DFT results

With r²SCAN, we obtain for CoCr2Se4 in C2/m (at T = 600 K) a cubic forces at classical thermal displacements percent of harmonic of 25, a four phonon percent of heat carrying phonons scattering of 17 and a tunnelling percent of conductivity of 14. With r2SCAN+rVV10, we obtain for Cs2CoS2 in Ibam (at T = 300 K) a cubic forces at classical thermal displacements percent of harmonic of 26, a four phonon percent of heat carrying phonons scattering of 11 and a tunnelling percent of conductivity of 8.